Computed values

Compound & Symmetry & Case & Method & Remark & Result \\
\hline
Ba2AgSb & Fm-3m & +1% biaxial strain in the (110) plane, other dimensions held & DFT-PBE & without LO-TO splitting & highest phonon wavenumber at q = 0 (without LO–TO splitting) 85 cm^-1 \\
SnTiO3 & Amm2 & at 5 GPa & DFT-PBEsol & - & directional harmonic mean hole mass ⟨1/mh*⟩⁻¹ 0.406 m_e \\
CaMgAsBr & Pmm2 & - & SevenNet-0 (machine-learned potential) & without LO-TO splitting & highest phonon wavenumber at q = 0 (without LO–TO splitting) 270 cm^-1 \\
Fe2Pt3Ni3 & P-4m2 & - & PET-OMat-S (machine-learned potential) & - & average volume per atom 13 A^3/atom \\